(0001) surface of β-Si3N4 with NH2 and NH coverages of 6.0 and 6.0 nm⁻², surface N atom (bonded to Si, and to W of the adsorbate; accepting an H bond from N; level with the adsorbate-free surface's top heavy atom) beside the adsorbed product of the step N-WF5* + NH3 → N-WF4(NH2)* + HF (earlier: WF6 binds at N-H and loses F as HF), θ = 0.67 nm⁻² / PBEsol ΔSCF on r²SCAN+rVV10 geometries (remark: its lab check passed, but had no case like this; the product may have lower forms) / core-level N 1s binding energy (from the vacuum level of the adsorbate-free surface, calibrated to one measured line): 400.71 eV / core-level N 1s binding-energy shift (relative to the substrate's own line): 0.16 eV
amorphous SiO2 with 4.1 OH groups/nm², N atom (in a molecule with no bond to the surface; bonded to 2 C and Si; accepting an H bond from O) of intact adsorbed SiMe3(NEt2), θ = 0.69 nm⁻² / r²SCAN ΔSCF on r²SCAN+rVV10 geometries (remark: its lab check passed, but had no case like this; one small patch, and a learned potential made the glass; the surface is metastable, as it has a lower form; at best metastable, as a reacted form is lower) / core-level N 1s binding energy (from the vacuum level of the adsorbate-free surface, calibrated to one measured line): 404.31 eV
TiN(100) (clean surface) / r²SCAN ΔSCF on r²SCAN+rVV10 geometries (remark: its lab check passed, but had no case like this) / core-level N 1s binding energy (interior line, in the bulk, from the Fermi level, calibrated to one measured line): 397.22 eV
pristine ruthenium (0001) substrate, N atom (bonded to 2 N, and to Ru of the surface) of intact adsorbed benzotriazole, θ = 0.99 nm⁻² / r²SCAN ΔSCF on r²SCAN+rVV10 geometries (remark: its lab check passed, but had no case like this) / core-level N 1s binding energy (from the Fermi level, calibrated to one measured line): 399.21 eV
p(2×2)-O/Ir(111) (0.25 ML, fcc hollow), N atom (in C6H19N3Si; bonded to 2 C and Si, and to Ir of the surface) of reacted SiH(NMe2)3 (rearranged), θ = 0.98 nm⁻² / PBEsol ΔSCF on r²SCAN+rVV10 geometries (remark: its lab check passed, but had no case like this; other products may be lower) / core-level N 1s binding energy (from the Fermi level, calibrated to one measured line): 399.49 eV
NiAl(110) (clean surface), N atom (bonded to 3 C and Al) of intact adsorbed AlH3(NMe3), θ = 1.08 nm⁻² / RPBE ΔSCF on r²SCAN+rVV10 geometries (remark: its lab check passed, but had no case like this; the hole is probably overscreened in this small cell) / core-level N 1s binding energy (from the Fermi level, calibrated to one measured line): 401.52 eV